| Formula | System | Functional | Remark | ¹⁷O C_Q [MHz] |
|---|---|---|---|---|
| amorphous InGaZnO4 of low density (5.53 g/cm³) | O atom (bonded to 2 Ga and 1 Zn; 3.22 Å from the defect) at interstitial H (charge -1; as H on metal; nearest metals In at 1.8 Å, In at 2.3 Å, Ga at 3.2 Å, Zn at 3.5 Å and Ga at 3.5 Å) | HSE06 on r2SCAN geometries | such values missed their lab check; a learned potential made the glass; usually not the lowest form at this charge | 5.33 |